DFT results

rev-vdW-DF2 predicts that CH dissociation (CH* → C* + H*) on Ir(111) with atomic nitrogen preadsorbed at 3.9 nm⁻² (1.03 nm² cell) (remark: not checked against measurements) has a reaction energy E_rxn, non-interacting separate adsorbates of 0.73 eV.
RPBE//rev-vdW-DF2 predicts that the decomposition of surface-bound CH₂CHCHCH to surface-bound CH₂CHCCH and hydrogen adatom on Rh(100) (remark: not checked against measurements) has a reaction energy E_rxn, non-interacting separate adsorbates of -0.21 eV.